First-principles data

r²SCAN+SOC run on ZnPtTeO₆ (P3̄1c), conduction electrons finished: maximum PF/τ at 300 K with a Seebeck coefficient of at least 100 μV/K in magnitude = 2.5 ×10¹⁰ W/(m K² s), maximum PF/τ at 600 K with a Seebeck coefficient of at least 100 μV/K in magnitude = 24 ×10¹⁰ W/(m K² s)
HSE06+SOC run on PtAsP (P2₁3), conduction electrons finished: peak relaxation-time-normalized power factor at 300 K = 15 ×10¹⁰ W/(m K² s), peak relaxation-time-normalized power factor at 600 K = 48 ×10¹⁰ W/(m K² s), peak relaxation-time-normalized power factor at 900 K = 88 ×10¹⁰ W/(m K² s)
HSE06+SOC run on rutile PtO2 (P42/mnm), holes finished: peak relaxation-time-normalized power factor at 300 K = 5.3 ×10¹⁰ W/(m K² s), peak relaxation-time-normalized power factor at 600 K = 25 ×10¹⁰ W/(m K² s), peak relaxation-time-normalized power factor at 900 K = 49 ×10¹⁰ W/(m K² s)
HSE06+SOC run on ordered Ba₀.₅Sr₀.₅CrO₄ (R3̄), free holes finished: peak relaxation-time-normalized power factor at 300 K = 20 ×10¹⁰ W/(m K² s), peak relaxation-time-normalized power factor at 600 K = 22 ×10¹⁰ W/(m K² s), peak relaxation-time-normalized power factor at 900 K = 20 ×10¹⁰ W/(m K² s)